Simulation summary

Task: estimate the HSE06 result for Gd2B3C2 [Cmmm, No. 65] (under uniaxial strain of -0.75% in the [001] direction).
Answer: magnetic moment 2.1 μB/atom

Task: estimate the LDA+SOC result for L12 TiCo3 ((110) in-plane biaxial strain of +1.5%).
Answer: magnetic moment 0.1 μB/atom

Task: estimate the r2SCAN0 result for C6H18Cr2N12 [R-3, No. 148] (under uniaxial strain of -1.6% in the [1-100] direction).
Answer: magnetic moment 0.2 μB/atom

Q: What does HSE06+D3(BJ) give for VSnPtS6 [Cm, No. 8]?
A: The magnetic moment is 0.1 μB/atom.

Task: estimate the LDA+U result for LaNiO2 [P4/mmm, No. 123] (under uniaxial strain of +2.4% in the [001] direction).
Answer: magnetic moment 0.2 μB/atom

Q: What does BEEF-vdW give for Pd6MnNiS8 [P2/m, No. 10] (under uniaxial strain of -0.5% in the [100] direction)?
A: The magnetic moment is 0.2 μB/atom.

Task: estimate the r2SCAN result for MnNiGa4 [P4/mmm, No. 123] (keeping the MnNiSi4 lattice).
Answer: magnetic moment 0.4 μB/atom

Q: What does optPBE-vdW give for Ni2Cu7 [Immm, No. 71] (keeping the Ag2Cu7 lattice)?
A: The magnetic moment is 0.1 μB/atom.

Task: estimate the r2SCAN+rVV10 result for PtNiF2 [R-3m] (+2.4% biaxial strain in the (0001) plane).
Answer: magnetic moment 0.5 μB/atom

Q: What does r2SCAN give for DyCu2Ga2 [I4/mmm, No. 139]?
A: The magnetic moment is 1.0 μB/atom.

Task: estimate the TASK result for CePt2Zn3 [P6/mmm] (-3% biaxial strain in the (0001) plane, other dimensions held).
Answer: magnetic moment 0.1 μB/atom

Q: What does HSE06 give for Mn4Ni5 [I4/mmm, No. 139] (remark: not the ground state)?
A: The magnetic moment is 2.1 μB/atom.